{"formula": "EuCaTe₂", "sg": "#166", "xc": "r2SCAN+rVV10", "Ca 3d PDOS at E_F (states/eV/Ca atom)": 0.006, "Eu 5d PDOS at E_F (states/eV/Eu atom)": 0.008, "Eu 4f PDOS at E_F (states/eV/Eu atom)": 0.40, "Te 5s PDOS at E_F (states/eV/Te atom)": 0.00, "Te 5p PDOS at E_F (states/eV/Te atom)": 0.006}
{"formula": "Ca2Pt2Au", "sg": "C2/c", "xc": "r2SCAN meta-GGA", "Ca 3d PDOS at E_F (states/eV/Ca atom)": 0.15, "Pt 5d PDOS at E_F (states/eV/Pt atom)": 0.16, "Au 5d PDOS at E_F (states/eV/Au atom)": 0.071}
{"formula": "InNi₂Sc", "sg": "#194", "xc": "r2SCAN meta-GGA", "Sc 3d PDOS at E_F (states/eV/Sc atom)": 0.55, "Ni 3d PDOS at E_F (states/eV/Ni atom)": 0.64, "In 5s PDOS at E_F (states/eV/In atom)": 0.028, "In 5p PDOS at E_F (states/eV/In atom)": 0.53}
{"formula": "Ni₃Fe₃B₂", "sg": "#4", "xc": "r2SCAN meta-GGA", "Fe 3d PDOS at E_F (states/eV/Fe atom)": 0.65, "Ni 3d PDOS at E_F (states/eV/Ni atom)": 0.57, "B 2p PDOS at E_F (states/eV/B atom)": 0.21}
{"formula": "Y6Co2Au", "sg": "Immm", "xc": "r2SCAN meta-GGA", "Y 4d PDOS at E_F (states/eV/Y atom)": 0.73, "Co 3d PDOS at E_F (states/eV/Co atom)": 0.37, "Au 5d PDOS at E_F (states/eV/Au atom)": 0.060}
{"formula": "Pt₂SrSb₂", "sg": "#12", "xc": "r2SCAN meta-GGA", "Sr 4d PDOS at E_F (states/eV/Sr atom)": 0.34, "Pt 5d PDOS at E_F (states/eV/Pt atom)": 0.31, "Sb 5s PDOS at E_F (states/eV/Sb atom)": 0.038, "Sb 5p PDOS at E_F (states/eV/Sb atom)": 0.35}
{"formula": "Ba2CdGa7", "sg": "P-4m2", "xc": "r2SCAN meta-GGA", "Ba 5d PDOS at E_F (states/eV/Ba atom)": 0.28, "Cd 4d PDOS at E_F (states/eV/Cd atom)": 0.015, "Ga 4s PDOS at E_F (states/eV/Ga atom)": 0.045, "Ga 4p PDOS at E_F (states/eV/Ga atom)": 0.28}
{"formula": "Ga₁₂ZrSc₃", "sg": "#123", "xc": "r2SCAN meta-GGA", "Sc 3d PDOS at E_F (states/eV/Sc atom)": 0.47, "Zr 4d PDOS at E_F (states/eV/Zr atom)": 0.53, "Ga 4s PDOS at E_F (states/eV/Ga atom)": 0.11, "Ga 4p PDOS at E_F (states/eV/Ga atom)": 0.21}